Computed values

Crystal & Space group & Case & Method & Remark & Result \\
\hline
BAs & - & Cr diffusing interstitially, zinc-blende, q=0 & RPA+ on r2SCAN's orbitals & At the highest saddle the closed shell isn't the lowest electronic state; If the spin changes on the way, to 4 unpaired electrons, the barrier in r2SCAN could be as low as 1.86 eV; If the spin changes on the way, to 4 unpaired electrons, the barrier in HSE06 could be as low as 1.51 eV; If the spin changes on the way, to 2 unpaired electrons, the barrier in r2SCAN in the smaller cell could be as low as 2.58 eV; r2SCAN's own value at that k-point differs by 0.39 eV from that with the cell's usual sampling, so the defect's levels disperse or its state differs; this method missed its lab check & migration barrier in all three dimensions 3.43 eV \\
Cu0.75Ag1.25CdSiS4 & #31 & random mixed crystal & r²SCAN & - & formation energy -0.59 eV/atom \\
CaTi2O4-type MgAl2O4 & - & Li_Mg & HSE & further charges may be stable & (0/-1) defect level above the top of the valence band 0.71 eV; (0/-1) defect level below the bottom of the conduction band 6.41 eV \\
Ti5CuSb3(0001) surface & #193 & outermost layer a half layer of Ti2Cu, subsurface Ti3Sb3 & r²SCAN & - & E_vac − EF 3.45 eV \\